DFT results

Task: estimate the MACE-MPA-0 (machine-learned potential) result for Eu10MgCd in I4/mmm.
Answer: lowest zone-centre optic mode frequency (negative when imaginary) 30.88 cm-1

Q: What does r2SCAN meta-GGA give for hexagonal barium silver antimonide BaAgSb in P-6m2 (remark: without LO-TO splitting)?
A: The top zone-centre optical mode is 147 cm-1.

Q: What does MACE-MPA-0 (machine-learned potential) give for trigonal InGaPSb in P3m1 ([0001], [1-100] shear strain component = +2.25%)?
A: The ΔE vs. the undeformed cell is 0.969 meV atom⁻¹ and the shearing stress is 0.489 GPa.

Q: What does SCAN give for Cu2PtIn in I4/mmm (remark: doubtful: it includes the strain energy of another functional's geometry)?
A: The ΔH_f is -0.23 eV/atom.

Q: What does r2SCAN meta-GGA give for orthorhombic Al4As3Sb in Pmm2 (at 1.5 GPa)?
A: The cell volume per atom is 23.9 Å^3/atom.

Task: estimate the TM result for tetragonal yttrium titanium indium nitride Y2TiInN in P4/mmm.
Answer: magnetization M 0.27 Bohr magnetons per atom

Q: What does DFT (PBEsol) give for cubic intermetallic IrPdCuAl in F-43m (uniaxial strain ∥ [110]: -1%) (remark: without LO-TO splitting)?
A: The top zone-centre optical mode is 307 cm-1.

Task: estimate the r2SCAN meta-GGA result for hexagonal SrZnOTe in P63mc.
Answer: directionally averaged hole effective mass (harmonic mean) 0.345 m0

Q: What does mBJ give for tetragonal SrCdWMoO8 in I-4 (remark: doubtful)?
A: The directionally averaged hole effective mass (harmonic mean) is 2.961 m0.

Task: estimate the DFT (PBEsol) result for monoclinic Tl2HfBr2I4 in C2/m.
Answer: calculated direct band gap 1.998 eV

Q: What does DFT (PBEsol) give for tetragonal Li2AgAsS4 in I-42m?
A: The static relative permittivity is 8.7.

Task: estimate the OFR2 result for Ru3PtAl4 in Pmmm.
Answer: ΔH_f -0.80 eV/atom

Q: What does DD-RSH-CAM give for monoclinic sulfur trioxide in P21/c (biaxially strained by +2.25% in the (001) plane)?
A: The calculated direct band gap is 10.98 eV.

Q: What does r²SCAN+D4 give for trigonal magnesium zinc sulfide MgZn7S8 in P3m1?
A: The average electronic part of the relative permittivity is 5.156, the n_avg (long-wavelength limit, mean over directions) is 2.271 and the optical anisotropy Δn (n_e − n_o) is 0.019.

Q: What does HSE06 hybrid DFT give for hexagonal intermetallic Ti3Co in P63/mmc (using the Ti3Ga cell parameters)?
A: The calculated energy band gap is 0.00 eV.
Measurements on unstrained Ti3Co (phase not stated) find a band gap of 0 eV (a metal, no gap).

Task: estimate the GFN1-xTB (tight binding) result for Ge3C in R3m (remark: without LO-TO splitting).
Answer: top zone-centre optical mode 510 cm-1

Q: What does DFT (PBEsol) give for Zn2Hg4Se5Te in P3m1 (+1% biaxial strain in the (10-10) plane)?
A: The cell volume per atom is 27.8 Å^3/atom.

Task: estimate the PET-OMAD-S (machine-learned potential) result for tetragonal intermetallic Pd2Cu2InSn in I4mm (biaxially strained by +1.6% in the (110) plane) (remark: without LO-TO splitting).
Answer: top zone-centre optical mode 208 cm-1

Q: What does DFT (PBEsol) give for orthorhombic magnesium zinc oxide MgZnO2 in Pmc21?
A: The ΔH_f is -2.07 eV/atom.

Task: estimate the DD-RSH-CAM result for CaGa2B2O7 in R32.
Answer: calculated direct band gap 8.512 eV

Q: What does DFT (PBEsol) give for YSeF in P-6m2?
A: The θ_D from the mean sound velocity is 376.6 K.

Task: estimate the MS-PBEl result for monoclinic magnesium metavanadate in C2/m ((001) in-plane biaxial strain of +1.6%, no out-of-plane cell relaxation) (remark: doubtful: this method may have relaxed the cell to another structure than the given one).
Answer: calculated direct band gap 3.065 eV

Task: estimate the HSE06 hybrid DFT result for tetragonal Ti2Pt2Cu2InAl in P-4m2.
Answer: ΔH_f -0.72 eV/atom

Task: estimate the optB88-vdW result for Sn2AsPS6 in R3 (remark: doubtful: the cell and its end members may not have kept one structure).
Answer: ΔH_mix relative to SnPS3 (R-3) and SnAsS3 (R-3) -0.222 meV atom⁻¹

Task: estimate the MVS result for ZrGaSe in P4/nmm.
Answer: DOS near E_F (about ±0.2 eV) 0.426 states/eV per atom

Q: What does OFR2 give for trigonal Ga3PSb2 in P3m1 ([0001], [11-20] shear strain component = +3%)?
A: The DOS near E_F (about ±0.2 eV) is 0.041 states/eV per atom.

Q: What does Stillinger-Weber (force field) give for Zn5S2Se2Te in R3m?
A: The elastic stiffness constant C44 is 31.27 GPa, the Voigt-Reuss-Hill Poisson ratio ν_VRH is 0.324, the polycrystalline longitudinal sound velocity is 5.347 km/s, the transverse sound velocity v_t of the polycrystalline aggregate is 2.731 km/s and the θ_D from the mean sound velocity is 320.2 K.

Q: What does HISS give for monoclinic gallium aluminum arsenide GaAlAs2 in P2/m (using the GaAlP2 cell parameters)?
A: The calculated direct band gap is 0.831 eV.

Q: What does HSE06 hybrid DFT give for tetragonal VGeP in P4/nmm (using the TaGeP cell parameters) (remark: without LO-TO splitting)?
A: The top zone-centre optical mode is 354 cm-1.

Task: estimate the DFT (PBEsol) result for monoclinic GdY3O4F4 in Cm (remark: doubtful).
Answer: directionally averaged hole effective mass (harmonic mean) 3.191 m0

Task: estimate the r²SCANh result for trigonal scandium indium lead bromide ScInPbBr6 in P312.
Answer: cell volume per atom 36.6 Å^3/atom

Task: estimate the HSE06 hybrid DFT result for monoclinic scandium tungsten nitride ScWN3 in P21/m (using the YWN3 cell parameters).
Answer: calculated energy band gap 2.32 eV